Simulation summary

With HSE06 hybrid DFT, we obtain for aluminum-site indium in a-Zr<sub>18.18</sub>Al<sub>18.18</sub>O<sub>63.64</sub> (site average) (remark: this method failed its lab check; a learned potential made the glass) a charge-state transition level (1−/0) referenced to the VBM of 4.63 eV, a charge-state transition level (1−/0) under the CBM of 0.65 eV, a charge-state transition level (2−/1−) referenced to the VBM of 4.02 eV, a charge-state transition level (2−/1−) under the CBM of 1.25 eV, a charge-state transition level (2−/0) referenced to the VBM of 4.32 eV and a charge-state transition level (2−/0) under the CBM of 0.95 eV.
With r2SCAN meta-GGA, we obtain for the hydrogen interstitial in a-Ta<sub>28.57</sub>O<sub>71.43</sub> (site average) (remark: the same calculation in HSE06 failed its lab check; a learned potential made the glass) a charge-state transition level (0/1+) referenced to the VBM of 3.77 eV, a charge-state transition level (1−/0) referenced to the VBM of 2.87 eV and a charge-state transition level (1−/1+) referenced to the VBM of 3.32 eV.
Calculations on electrons trapped by the film itself in a-Si<sub>42.86</sub>N<sub>57.14</sub> (site average) with HSE06 hybrid DFT (remark: this method failed its lab check in oxides; a learned potential made the glass) yield a charge-state transition level (1−/0) referenced to the VBM of 3.05 eV, a charge-state transition level (1−/0) under the CBM of 1.16 eV, a charge-state transition level (2−/1−) referenced to the VBM of 3.02 eV, a charge-state transition level (2−/1−) under the CBM of 1.18 eV, a charge-state transition level (2−/0) referenced to the VBM of 3.04 eV and a charge-state transition level (2−/0) under the CBM of 1.17 eV.
With r2SCAN meta-GGA, we obtain for titanium-site yttrium in a-Ti<sub>33.33</sub>O<sub>66.67</sub> (site average) (remark: the same calculation in HSE06 failed its lab check; a learned potential made the glass) a charge-state transition level (1−/0) referenced to the VBM of 0.45 eV.
Calculations on the carbon interstitial in a-Hf<sub>16.67</sub>Si<sub>16.67</sub>O<sub>66.67</sub> (site average) with r2SCAN meta-GGA (remark: the same calculation in HSE06 failed its lab check; a learned potential made the glass) yield a charge-state transition level (2+/3+) referenced to the VBM of -0.03 eV, a charge-state transition level (1+/2+) referenced to the VBM of 2.73 eV, a charge-state transition level (0/1+) referenced to the VBM of 2.13 eV, a charge-state transition level (1−/0) referenced to the VBM of 2.93 eV, a charge-state transition level (2−/1−) referenced to the VBM of 3.18 eV and a charge-state transition level (3−/2−) referenced to the VBM of 3.95 eV.
Calculations on the gold interstitial in a-Zr<sub>33.33</sub>O<sub>66.67</sub> (site average) with r2SCAN meta-GGA (remark: the same calculation in HSE06 failed its lab check; a learned potential made the glass) yield a charge-state transition level (2+/3+) referenced to the VBM of 1.05 eV, a charge-state transition level (1+/2+) referenced to the VBM of 0.55 eV, a charge-state transition level (0/1+) referenced to the VBM of 3.00 eV, a charge-state transition level (1−/0) referenced to the VBM of 2.24 eV, a charge-state transition level (1+/3+) referenced to the VBM of 0.80 eV and a charge-state transition level (1−/1+) referenced to the VBM of 2.62 eV.
With HSE06 hybrid DFT, we obtain for oxygen-site selenium in a-Al<sub>40</sub>O<sub>60</sub> (site average) (remark: this method failed its lab check; a learned potential made the glass) a charge-state transition level (1+/2+) referenced to the VBM of 1.99 eV, a charge-state transition level (1+/2+) under the CBM of 3.47 eV, a charge-state transition level (0/1+) referenced to the VBM of 1.69 eV, a charge-state transition level (0/1+) under the CBM of 3.78 eV, a charge-state transition level (0/2+) referenced to the VBM of 1.84 eV and a charge-state transition level (0/2+) under the CBM of 3.62 eV.
Calculations on silicon-site tellurium in a-Si<sub>36.36</sub>O<sub>45.45</sub>N<sub>18.18</sub> (site average) with HSE06 hybrid DFT (remark: this method failed its lab check in oxides; a learned potential made the glass; HSE06 spreads holes too much in silica; the carrier often lies away from the defect) yield a charge-state transition level (0/1+) referenced to the VBM of 0.56 eV and a charge-state transition level (0/1+) under the CBM of 4.89 eV.
With HSE06 hybrid DFT, we obtain for an In-site vacancy (VIn) in non-crystalline InGaZnO<sub>4</sub> (mean over sites) (remark: this method failed its lab check; a learned potential made the glass) a charge-state transition level (2−/1−) referenced to the VBM of 2.37 eV, a charge-state transition level (2−/1−) under the CBM of 0.32 eV, a charge-state transition level (3−/2−) referenced to the VBM of 1.55 eV, a charge-state transition level (3−/2−) under the CBM of 1.14 eV, a charge-state transition level (3−/1−) referenced to the VBM of 1.96 eV and a charge-state transition level (3−/1−) under the CBM of 0.73 eV.
With r2SCAN meta-GGA, we obtain for lanthanum-site tungsten in a-La<sub>40</sub>O<sub>60</sub> (site average) (remark: the same calculation in HSE06 failed its lab check; a learned potential made the glass) a charge-state transition level (2+/3+) referenced to the VBM of 2.53 eV, a charge-state transition level (1+/2+) referenced to the VBM of 2.60 eV, a charge-state transition level (0/1+) referenced to the VBM of 3.09 eV, a charge-state transition level (1−/0) referenced to the VBM of 3.35 eV and a charge-state transition level (1+/3+) referenced to the VBM of 2.56 eV.
With r2SCAN meta-GGA, we obtain for zirconium-site niobium in a-Zr<sub>16.67</sub>Si<sub>16.67</sub>O<sub>66.67</sub> (site average) (remark: the same calculation in HSE06 failed its lab check; a learned potential made the glass) a charge-state transition level (0/1+) referenced to the VBM of 3.04 eV and a charge-state transition level (1−/0) referenced to the VBM of 3.80 eV.
With r2SCAN meta-GGA, we obtain for aluminum-site ytterbium in a-Al<sub>50</sub>N<sub>50</sub> (site average) (remark: the same calculation in HSE06 failed its lab check in oxides; a learned potential made the glass) a charge-state transition level (0/1+) referenced to the VBM of -0.06 eV and a charge-state transition level (1−/0) referenced to the VBM of 1.86 eV.